Computed values

Fe5Al3 (Cmmm); MEAM (force field); shear modulus (Hill average) 39.28 GPa; Young's modulus (Hill average) 107.3 GPa; Poisson's ratio (Hill average) 0.365; longitudinal speed of sound in a polycrystal 5.506 km/s; transverse speed of sound in a polycrystal 2.536 km/s; elastic Debye temperature 369.1 K
Ru<sub>5</sub>Mo<sub>3</sub> (No. 123); HSEsol; volume 14.2 Å³ per atom